* benzaldehyde adsorbed on bare Cu(111), not dissociated, surface concentration 1.14E14 cm-2: rev-vdW-DF2 shortest O-Cu bond length between adsorbate and surface 2.20 Å